Computed values

monoclinic Sr₂NpZrO₆ (C2/m)
functional: r2SCAN+U
Np-projected spin moment magnitude from a calculation with spin-orbit coupling: 2.46 μ_B

hexagonal CaCu₃Ga₂ (P6/mmm)
functional: r2SCAN meta-GGA
enthalpy of formation: -0.28 eV per atom